crystal; space group; case; functional; result
Na3VS2Se2; Fmm2, No. 42; -; hybrid DFT (HSE06); lowest optical phonon frequency at Γ (imaginary shown as negative) 67.23 cm-1
Cd5S3Te2; I-4m2; -0.75% uniaxial strain along [001]; hybrid DFT (HSE06); lowest optical phonon frequency at Γ (imaginary shown as negative) 30.92 cm-1
epsilon-Cu3Sn; Pmmn, No. 59; +4.5% shear strain between [010] and [100]; DFT (r2SCAN); lowest optical phonon frequency at Γ (imaginary shown as negative) 91.81 cm-1
In4NSbPAs; Cm, No. 8; +1.5% uniaxial strain along [010]; DFT (PBEsol); lowest optical phonon frequency at Γ (imaginary shown as negative) 37.19 cm-1
AgPS; Pnma; +2.4% biaxial strain in the (001) plane, other dimensions held; DFT (PBEsol); lowest optical phonon frequency at Γ (imaginary shown as negative) 28.18 cm-1
Hg8SeTe7; P-42m; -; DFT (r2SCAN); lowest optical phonon frequency at Γ (imaginary shown as negative) 12.03 cm-1
ordered K0.5Rb0.5HF2; I422, No. 97; at 8 GPa; DFT (PBEsol); "lowest optical phonon frequency at Γ (imaginary shown as negative) 53.83 cm-1; average ε∞ 2.122; orientationally averaged refractive index in the long-wavelength limit 1.457; extraordinary minus ordinary refractive index -0.017"
Fe6ZnGe; P4/mmm, No. 123; +1.6% biaxial strain in the (001) plane; SevenNet-0 (machine-learned potential); lowest optical phonon frequency at Γ (imaginary shown as negative) 57.22 cm-1
Ba2Tl2O5; Ima2, No. 46; -1.2% biaxial strain in the (001) plane; DFT (r2SCAN); lowest optical phonon frequency at Γ (imaginary shown as negative) -245.5 cm-1
lead(IV) sulfide; Pnnm, No. 58; -; vdW-DF2; lowest optical phonon frequency at Γ (imaginary shown as negative) 25.81 cm-1
ordered La3As1.5P0.5; Cm, No. 8; +0.5% uniaxial strain along [100]; DFT (r2SCAN); lowest optical phonon frequency at Γ (imaginary shown as negative) 59.75 cm-1
SiGe4C; P3m1; +0.75% uniaxial strain along [1-100]; hybrid DFT (HSE06); lowest optical phonon frequency at Γ (imaginary shown as negative) 68.72 cm-1